First-principles data

Task: estimate the rev-vdW-DF2 result for CH$_{3}$NCH$_{2}$ adsorbed on silicon-terminated RhSi(011) with the MnP structure (lattice axes b < a < c) and a precoverage of 12.6 Si per nm² (1.58 nm² cell) (remark: the surface itself rearranges; the search may have missed a lower arrangement of the layer).
Answer: shortest bond from adsorbate C to surface Si 1.98 Å, shortest bond from adsorbate N to surface Si 1.90 Å, C-H bond length within the adsorbate 1.10 Å and longest C-N bond length within the adsorbate 1.49 Å

Task: estimate the r2SCAN+rVV10 result for CF$_{2}$ on the clean (11$\bar{2}$0) surface of 4H-polytype SiC (coverage 0.93 per nm², intact) (remark: at best metastable, as a reacted form is lower in r2SCAN+rVV10).
Answer: shortest bond from adsorbate C to surface Si 2.12 Å, shortest bond from adsorbate C to surface C 1.57 Å and largest change in C-F bond length on adsorption 0.085 Å

Q: What does rev-vdW-DF2 give for cyclo[CH2CH2CH2CH2CHCH] adsorbed on Mo/Si-terminated tetragonal MoSi2(110)?
A: The shortest bond from adsorbate C to surface Si is 1.94 Å, the shortest bond from adsorbate C to surface Mo is 2.65 Å, the shortest bond from adsorbate H to surface Mo is 2.04 Å, the C-H bond length within the adsorbate is 1.17 Å and the longest C-C bond length within the adsorbate is 1.54 Å.